Calculated properties

Formula; Space group; Case; Functional; Mean atomic volume [Å³ per atom]
AlCu2GaO4; No. 164; +3% (0001) biaxial strain; PBEsol+D3; 10.9
CsCl-type AlIr; -; at p = 6 GPa; PBEsol; 13.1
Hf2N2O; No. 139; -; SevenNet-0 (machine-learned potential); 17.4
MoNbS2Se2; No. 156; -; LDA; 18.7
In2GaP2As; Imm2; -; PET-MAD-S 1.6 (machine-learned potential); 24.7
ordered Cd0.5Zn0.5O; No. 115; +1.2% (001) biaxial strain; PET-MAD-S 1.6 (machine-learned potential); 13.9
BaCaO6Sn2; No. 6; -; MACE-MPA-0 (machine-learned potential); 14.2
ordered In0.5Ga0.5As; No. 31; -; r2SCAN; 25.5
AlGaLa2Ni8; No. 187; -; MACE-MPA-0 (machine-learned potential); 15.0
HfO6RuSr2; No. 87; -; PBEsol; 12.7
Zr4Al2CN; P-31m; -; PET-OMat-S (machine-learned potential); 17.0
FHZr2; No. 115; at p = 6 GPa; PET-OMat-S (machine-learned potential); 13.7